Formula, Case, Functional, Remark, Electron affinity [eV]
GeSb₂SeTe₃, freestanding sheet, PBE0@PBE, doubtful, 4.6